{"formula": "orthorhombic ScZr2In3 intermetallic", "sg": "No. 65", "case": "(010) slab, 13.3-Å-thick slab", "xc": "optB88-vdW", "WF [eV]": 4.1}
{"formula": "tetragonal V3Rh2 intermetallic", "sg": "No. 139", "case": "(110) slab, 8.3-Å-thick slab", "xc": "HSE06 hybrid DFT", "WF [eV]": 4.7}
{"formula": "TiV2Se6 (titanium vanadium selenide)", "case": "sheet", "xc": "TM", "WF [eV]": 5.1}
{"formula": "tetragonal Ir3PtGa4 intermetallic", "sg": "No. 123", "case": "(110) slab, 6.2-Å-thick slab", "xc": "r2SCAN meta-GGA", "WF [eV]": 4.9}